- intermediate in the gas-phase exchange of ligands between NbF5 and AlH(CH3)2 to give NbHF4 and Al(CH3)2F, singlet, with both the old and the new bonds: ωB97X-D3(BJ) d(Nb–F) for the bond broken by the reaction 2.10 Å, MBO of the Nb–F bond that breaks in the reaction 0.37, d(Al–H) for the bond broken by the reaction 1.77 Å, MBO of the Al–H bond that breaks in the reaction 0.33, niobium–hydrogen distance for the bond that the reaction forms 1.89 Å, Mayer bond order of the Nb–H bond formed in the reaction 0.62